KP$_2$SbSe$_6$ (space group P2$_1$) by r2SCAN+rVV10 → lowest optical vibration at Γ 35 cm⁻¹, highest vibration at Γ, with the longitudinal shift 524 cm⁻¹, mean frequency of the polar vibrations 50 cm⁻¹
SrCoO3 (space group I4/mmm) by DFT-HSE06 → computed band gap 0.0 eV